[r2SCAN+SOC + Boltzmann transport] Hf2PbC MAX phase (remark: the same calculation in r2SCAN missed its lab check): phonon-limited resistivity at 373 K (along a) = 18.1 μΩ cm, phonon-limited resistivity at 373 K (along c) = 127 μΩ cm, phonon-limited resistivity at 373 K (averaged over directions) = 25.4 μΩ cm
[r2SCAN+rVV10] model SiOCH: methylated a-SiO2, 2.8 Si-CH3 nm⁻², 1.4 OH nm⁻², reaction C4H7O2* + H* → nPrCOOH at a full inhibitor layer of butanoic acid (bound by nPrCOOH + OH* → C4H7O2* + H2O; 0.7 per nm²), cell footprint 1.45 nm² (remark: one patch of a glass that a learned potential made; the saddle may be that of another motion; the slab may have a lower form): Bader charge of the reacting Si atom at the transition state = 3.34 e, Bader charge of the reacting H atom at the transition state = 0.62 e
[LC-ωPBE-D3(BJ)/SMD//B3LYP-D4 with no outer waters] aqueous conversion of [WO2(H3SiO4)(OH)(H2O)2] (distorted octahedral, singlet, ligand bound by 1 O, protonated at O ×3) to [WO(H3SiO4)(OH)3(H2O)] (octahedral, singlet, ligand bound by 1 O, protonated at O ×3), balanced by liquid water; ligand, in any protonation state: silicate (remark: not checked against measurements): standard Gibbs energy change at 25 °C = 11.9 kJ/mol
[rev-vdW-DF2] CH2CHCH2O on Ru(0001): shortest bond from adsorbate C to surface Ru = 2.13 Å, shortest bond from adsorbate O to surface Ru = 2.10 Å, longest C-H bond length within the adsorbate = 1.14 Å, longest C-C bond length within the adsorbate = 1.52 Å, C-O bond length within the adsorbate = 1.44 Å